Task: estimate the DFT-r2SCAN result for ZnLiGe₃N₅ in P2₁, #4.
Answer: shear modulus 96 GPa and Young's modulus 238 GPa

Q: What does DFT-r2SCAN give for the (404̄1) face of IrMg₂₄N₁₅ in R3̄, #148?
A: The surface energy is 1.09 J/m².

Q: What does DFT-r2SCAN give for ThSc₈N₉ in I4/mmm, #139?
A: The volume is 12.2 Å³ per atom.

Task: estimate the RPBE result for the (100) surface of CoGeO4 in Cmmm.
Answer: adsorption energy of Cl by RPBE 0.75 eV

Q: What does DFT-r2SCAN give for Rh₄SrKAs₄ in Cmmm, #65?
A: The density is 6.80 g/cm³, the energy above competing phases is 13 meV/atom, the cohesive energy is 4.37 eV/atom and the states at Fermi level is 0.48 per eV per atom.

Task: estimate the DFT-r2SCAN result for Mo₂SnK₂O₈ in P1, #1.
Answer: hole self-trapping energy 1.06 eV and depth of the self-trapped hole's level 2.33 eV

Q: What does HSE06+D3 give for ordered InPSe₁.₅S₂.₅ in P2, #3?
A: The net magnetic moment is 0.00 μB per atom.

Task: estimate the DFT-r2SCAN result for SnAl₃CdAs₅ in P1, #1.
Answer: formation energy -0.44 eV per atom

Task: estimate the DFT-r2SCAN result for a neutral oxygen-site vacancy in Cu₂La₂SrO₇ in I4/mmm, #139.
Answer: change of the net moment by a vacancy 0.00 μB

Task: estimate the r2SCAN, under hydrostatic pressure result for Mn2SnO6 in P-31m.
Answer: bulk modulus under hydrostatic pressure 229 GPa

Task: estimate the r2SCAN+D4 result for SbAsOSeS in P2₁/c, #14.
Answer: volume 23.6 Å³ per atom

Task: estimate the DFT-r2SCAN result for Ni2AlGe in P21.
Answer: volume 12.2 Å³ per atom

Task: estimate the r2SCAN+rVV10 result for Hf₂Sc₅CsSe₆S₆ in C2/m, #12.
Answer: bulk modulus 34 GPa

Q: What does evGW0 give for AlMg₂AgTe₄ in I4̄2m, #121?
A: The calculated band gap is 3.32 eV.

Q: What does DFT-HSE06 give for Ag3Ti4S8 in R3m?
A: The calculated band gap is 0.73 eV.

Q: What does the study of a defect (r2SCAN+rVV10, against HSE06's band edges, with one trapped carrier's self-interaction removed) give for nitrogen on the oxygen site in NbTl₂NaO₄ in Pmn2₁, #31?
A: The defect's formation energy in mid-gap, under the growth that favours it is 3.38 eV.

Q: What does r2SCAN+rVV10 give for GaSbO₄ (gallium antimonate) in I4₁md, #109?
A: The net magnetic moment is 0.00 μB per atom.

Q: What does r2SCAN+rVV10 give for ordered Hg₀.₂₅Zn₀.₇₅Se in P4̄3m, #215?
A: The volume is 23.9 Å³ per atom.

Q: What does DFT-r2SCAN give for alpha′-InAg₃?
A: The density is 9.92 g/cm³, the energy above competing phases is 13 meV/atom, the cohesive energy is 2.79 eV/atom and the states at Fermi level is 0.29 per eV per atom.

Task: estimate the r2SCAN+D4 result for the (101) face of LiSbS₂ in Pnma, #62.
Answer: surface energy 0.39 J/m²

Q: What does GW (G0W0 from r2SCAN) give for otavite (cadmium(II) carbonate)?
A: The calculated band gap is 5.65 eV.

Q: What does DFT-PBEsol give for La₃Ca₂Si₃ in P6₃/mcm, #193?
A: The shear modulus is 33 GPa and the Young's modulus is 81 GPa.

Q: What does DFT-r2SCAN give for In₅Li₃O₉ in Cm, #8?
A: The net magnetic moment is 0.00 μB per atom.

Q: What does HSEsol give for SnTeO₄F₂ in P4̄2₁m, #113?
A: The net magnetic moment is 0.00 μB per atom.

Task: estimate the DFT-HSE06 result for N₄O₄ in P2₁/c, #14.
Answer: calculated least direct gap 4.67 eV

Q: What does r2SCAN+U give for Al₄Cu₃O₈ in P2₁/c, #14 (remark: the magnetic order is undecided)?
A: The net magnetic moment is 0.00 μB per atom.

Q: What does r2SCAN+rVV10 give for the (110) face of MgCrO₄ (magnesium chromate(VI)) in C2/m, #12 (nonmagnetic calculation)?
A: The surface energy is 0.47 J/m².

Q: What does DFT-r2SCAN give for LiGaBr₄ (lithium tetrabromogallate) in I4̄, #82?
A: The volume is 32.0 Å³ per atom.

Task: estimate the r2SCAN+rVV10 result for BSe in Cmc21.
Answer: shear modulus 34 GPa and Young's modulus 81 GPa

Q: What does DFT-r2SCAN give for GdBS3 in Pna21?
A: The net magnetic moment is 0.00 μB per atom.

Task: estimate the DFT-r2SCAN result for ordered Mg₁.₅Cd₀.₅ZnAs₂ in P4₂mc, #105.
Answer: density 4.49 g/cm³, energy above competing phases 31 meV/atom and cohesive energy 2.54 eV/atom

Task: estimate the DFT-r2SCAN result for Pt₂RuNi₃ in C2/m, #12.
Answer: net magnetic moment 0.71 μB per atom